DFT results

NbPrO$_{4}$ (#15) | DFT-HSE06 | formation energy per atom: -3.2 eV per atom
Hf3AlC2 MAX phase (P63/mmc), (10-10) surface | r²SCAN+rVV10 | surface energy: 2.4 J m⁻²
Tm2Ru (I4/mcm), (211) surface | DFT-r2SCAN | workfunction: 2.7 eV
Rb$_{2}$GeS$_{3}$ (#12), temperature: 300 | derived from AMSET without the carriers' screening of phonons (r²SCAN's bands fitted to HSE06's, with spin-orbit coupling), and from the phonons' Boltzmann equation (r²SCAN) | peak p-type ZT at 600 K with the lattice thermal conductivity scaled from 300 K: 0.069
MgSi$_{2}$ (#212) | DFT-r2SCAN | net magnetization: 0.0 μB/atom
Ag$_{5}$Si$_{2}$ (#63) | DFT-r2SCAN | average volume per atom: 17 Å³/atom
Be$_{2}$CdSe$_{3}$ (#43) | r²SCAN's bands fitted to HSE06's (with spin-orbit coupling) | band gap used in the calculation (HSE06 with spin-orbit coupling): 3.28 eV
BiPd$_{4}$Mg$_{3}$ (#229) | r²SCAN+rVV10 | bulk modulus K: 109 GPa
AlZr$_{5}$ (#65) | anisotropic Eliashberg theory in r²SCAN | Tc within anisotropic Migdal-Eliashberg theory at the r2SCAN level: 10.5 K
bcc Fe (Im-3m) | Meep, on r²SCAN | WGP extinction ratio at 365 nm: 38.2 dB | wire grid polarizer transmission (365 nm): 64 %
Pr3AsSe2 (Immm), (001) surface | DFT-r2SCAN | workfunction: 2.5 eV
stannite-type ZnCu$_{2}$SiTe$_{4}$, temperature: 300, grain: 1 | DFT-r2SCAN | phonon thermal conductivity κ$_{ph}$ in the direction where it is highest, from the Boltzmann equation with r2SCAN at 300 K: 9.28 W/m-K | average lattice thermal conductivity κ$_{L}$ at 300 K without isotope scattering (Boltzmann transport equation, r2SCAN): 8.87 W/m-K | four-phonon scattering fraction for heat-carrying modes at 300 K from the Boltzmann transport equation with r2SCAN: 15.1 % | phonon mean free path at 50% cumulative lattice thermal conductivity at 300 K (BTE, r2SCAN): 144.0 nm | κ$_{L}$ along a at 300 K (BTE, r2SCAN): 9.28 W/m-K | b-axis lattice thermal conductivity at 300 K from the Boltzmann transport equation with r2SCAN: 9.28 W/m-K